First-principles data

Si dangling bond (backed by two N and one O) with P in place of the Si near the interface of SiO2 on Si3N4, depth in a-Si₃N₄ = 0.7 Å, relative to interface 2 by TASK (remark: one site in one model; one charge is only metastable; the glass itself may hold the carrier; the defect moves or rebonds away from this site; the same calculation in HSE06 missed its lab check) → +2/+1 trap level above the valence band edge of amorphous Si₃N₄ -0.21 eV
an isolated pair of neutral Kr and Re atoms, lowest electronic state found, positive if the Re end is positive by scalar-relativistic r2SCAN → permanent dipole moment (PDM) at R = 2.4 Å -3.16 D, permanent dipole moment (PDM) at R = 2.6 Å -2.66 D, permanent dipole moment (PDM) at R = 2.8 Å -2.14 D, permanent dipole moment (PDM) at R = 3 Å -1.66 D, permanent dipole moment (PDM) at R = 3.25 Å -1.16 D, permanent dipole moment (PDM) at R = 3.5 Å -0.76 D